First-principles data

formula & space group & system & functional & remark & surface energy [J/m²] \\
\hline
Ca2Au2PSb & P3m1 & (11-20) surface, 6.7 Å film & hybrid DFT (HSE06) & doubtful: it includes the strain energy of another functional's geometry & 0.47 \\
LaCoSb$_{2}$ & P4/nmm & (100) slab, 6.5 Å film & DFT (PBEsol) & - & 0.98 \\